First-principles data

At the r2SCAN on r2SCAN+rVV10 geometries level, a surface Ge atom (bonded to 3 Ge, and to Al of the adsorbate; 0.3 Å below the adsorbate-free surface's top heavy atom) beside reacted AlMe3 (split into C2H6Al (on Ge) and CH3 (on Ge)) on pristine p(2×2)-reconstructed Ge(100) with buckled dimers (0.78 nm⁻² coverage) (remark: other products may be lower) shows a Bader atomic charge q(Ge) in the electronic ground state of -0.55 e and a q_Bader(Ge) with the core hole (hole charge included) of -0.76 e.